Compound	Symmetry	Method	Computed energy gap [eV]
C30H18N4O6	P1	r2SCAN+rVV10	1.9
Rb2SrCaCl6	P21/c	r2SCAN+rVV10	6.2
Ca₂NaPuTe₄	P2/m	hybrid DFT (HSE06)	1.5
AsCdP	I2₁2₁2₁	hybrid DFT (HSE06)	1.1